DFT results

NiCuAl [P3m1]
functional: PET-OMat-S (machine-learned potential)
shear modulus (Hill average): 52.02 GPa
Young's modulus (Hill average): 138.1 GPa
elastic constant C11: 200.3 GPa
elastic constant C12: 99.03 GPa
elastic constant C13: 83.12 GPa
elastic constant C33: 278.4 GPa

HfCrN [Cmmm], sheared by +3.38% between the [100] and [001] axes
functional: PBE
density of states within about 0.2 eV of the Fermi level: 0.826 states/eV per atom
spin polarisation near the Fermi level: 9.72 %
largest spin moment on one atom: 0.752 μB
energy relative to the unstrained cell: 4.851 meV/atom
shear stress: 3.665 GPa

GaAl₂BN₄ [Cm]
functional: LDA
electron effective mass: 0.41 m_e

GaAlPSb [P3m1], sheared by +1.12% between the [11̄00] and [0001] axes
functional: MACE-MPA-0 (machine-learned potential)
lowest optical phonon at the zone centre (negative if imaginary): 65.47 cm⁻¹